Computed values

## Ba2MgP2 (No. 72)
r2SCAN+rVV10 results
hole mass (along c): 0.33 m_e
hole mass (along b): 0.41 m_e
hole mass (along a): 1.1 m_e

## Cm4Zr3TiO14 (No. 166)
DFT (r2SCAN) results
hole mass (in the ab plane): 2.9 m_e
hole mass (along c): 10 m_e

## CaCo3O(PO4)3 (No. 11)
r2SCAN+U results
hole mass (along b): 0.85 m_e

## AgHgInF6 (No. 102)
DFT (r2SCAN) results
hole mass (in the ab plane): 3.3 m_e

## CuAl2Si2O7F2 (No. 62)
DFT (r2SCAN) results
hole mass (along c): 28 m_e
hole mass (along a): 40 m_e

## CsPbMn2Cl8 (P-3)
r2SCAN+U+rVV10 results
hole mass (in the ab plane): 6.2 m_e
hole mass (along c): 6.7 m_e

## LiGdO2 (No. 62)
DFT (r2SCAN) results
hole mass (along a): 3.9 m_e
hole mass (along b): 4.1 m_e
hole mass (along c): 8.6 m_e

## In2GaAlS6 (No. 15)
DFT (r2SCAN) results
hole mass (along b): 1.4 m_e
hole mass (at 13° from the normal to the bc plane): 2.1 m_e
hole mass (at 13° from c): 4.8 m_e

## LaAg(SeO4)2 (No. 2)
DFT (r2SCAN) results
hole mass (at 3° from b): 2.0 m_e
hole mass (at 4° from a): 14 m_e

## C15H18N2 (P-1)
r2SCAN+rVV10 results
hole mass (at 16° from [01−1]): 2.5 m_e
hole mass (at 17° from the normal to the bc plane): 8.2 m_e
hole mass (at 15° from [011]): 16 m_e

## LaAu3F12 (No. 167)
DFT (r2SCAN) results
hole mass (in the ab plane): 18 m_e
hole mass (along c): 9.9 m_e

## LaUO2(CN2) (No. 8)
DFT (r2SCAN) results
hole mass (along b): 10 m_e
hole mass (at 4° from c): 23 m_e